First-principles data

O-vacancy defect in a-InGaZnO$_4$ cooled at 3 K ps⁻¹ by DFT-r2SCAN (remark: a learned potential made the glass; probably too shallow; leaves out levels buried in the valence band; some of its traps are shallow in r2SCAN, and may ionise in a larger cell) => standard deviation over sites of the occupied Kohn-Sham defect level, charge 0 0.30 eV